Computed values

harmonic transition-state theory on optB88-vdW//rev-vdW-DF2 gives the reaction Ru(PhEt)(chd)* + O* → Ru(chd)* + cyclo[C(CH2CH3)CH(O)CHCHCHCH]* on Ru(10-15) precovered with 5.9 O per nm² (1.69 nm² cell, PhEt: ethylbenzene, chd: 1,3-cyclohexadiene) (remark: the same calculation in rev-vdW-DF2 missed its lab check on clean surfaces' barriers; a bond is so stretched that an adsorbate may be little more than its pieces; the layer rearranges into a higher form than its reference, and a lower one may exist; the search may have missed a lower arrangement of the layer; the barrier may be too low, as DFT didn't follow the whole path; only an estimate, as no saddle converged; may be too fast, as any rise to the separated fragments isn't counted) a log10(kf/s⁻¹) at 200 °C, per site at unit coverages of -0.7, a log10(kf/s⁻¹) at 300 °C, per site at unit coverages of 1.8 and a log10(kf/s⁻¹) at 400 °C, per site at unit coverages of 3.6.